crystal & symmetry & theory & mixing energy relative to La$_{2}$NSeF and Lu$_{2}$NSeF in the C2/m structure [meV/atom] \\
\hline
La3LuN2Se2F2 & Cm & r2SCAN+SOC & 54.63 \\